DFT results

## monoclinic ZrO2 (P21/c), N on O's site next to Si on Zr's site, in its lowest form at each charge
DFT (r2SCAN) results
remark: not checked against measurements
trap level E<sub>t</sub> − E<sub>v</sub> (3+/2+): 1.32 eV
pressure coefficient of the energy separation from the VBM up to the (+3/+2) level: 32 meV/GPa
pressure coefficient of E<sub>C</sub> − ε(+3/+2): -31 meV/GPa

## alpha-quartz SiO2 (P3221), S on O's site next to Zr on Si's site, net spin 1 μB at charge +3 and 0 μB at charge +2, in a metastable form at charge +2
DD-r2SCAN results
remark: it has rearranged away from the named sites; an unsure charge correction
trap level E<sub>t</sub> − E<sub>v</sub> (3+/2+): 2.76 eV
trap depth E<sub>c</sub> − E<sub>t</sub> (3+/2+): 7.82 eV